DFT results

Compound  Symmetry  System  Functional  Remark  Result
Y2PdGa7 intermetallic  P4mm  neutral Y vacancy defect (next to 16 Ga), 30-atom supercell, elemental reference states  GGA-PBEsol  -  formation energy 2.8 eV
calcium aluminum telluride CaAl2Te4  I422  -  GGA-PBEsol  without LO-TO splitting  highest zone-center phonon frequency 341 cm-1